LDA predicts that a sheet of ZrOTe (P4/nmm) (2 layers) has an ionisation energy of 5.38 eV.

HSE06 predicts that the (110) facet of ordered PbSe0.8Te0.2 (#139) (12.4 Å film) has an ionisation energy of 4.62 eV.

r²SCAN gives the (010) facet of HgSbTeI (#8) (4.2 Å film) an ionisation energy of 5.27 eV.

r2SCAN+SOC gives the (100) surface of RbIn4I5 (I4/m) (10.9 Å film) an ionisation energy of 4.90 eV.

r2SCAN+D3(BJ) predicts that an ultrathin sheet of BiSeBr (#156) (2 layers) (remark: doubtful) has an ionisation energy of 5.99 eV.

r²SCAN predicts that the (010) surface of Li3SbNi2O6 (C2/m) (13.4 Å film) has an ionisation energy of 5.11 eV.

r2SCAN+D3(BJ) gives the (11-20) surface of SrBeAsH (P3m1) (4.0 Å film) an ionisation energy of 4.26 eV.

WC gives the (001) facet of orthorhombic CsO4I (#62) (21.6 Å film) an ionisation energy of 6.94 eV.

HSE06+D3 predicts that an ultrathin sheet of Bi2Se2Te (#160) (2 layers) (remark: doubtful) has an ionisation energy of 5.25 eV.

r²SCAN gives the (11-20) surface of LiBaInCl6 (P312) (6.6 Å film) an ionisation energy of 7.63 eV.

HSE06 predicts that the (11-20) surface of NiAs-type BaO (P63/mmc) (7.5 Å film) has an ionisation energy of 2.48 eV. Measurements on BaO (Fm-3m) find an ionisation energy of 5 eV (photoemission threshold).

HISS+SOC gives the (11-20) facet of BiKSeTe (#160) (10.9 Å film) an ionisation energy of 4.83 eV.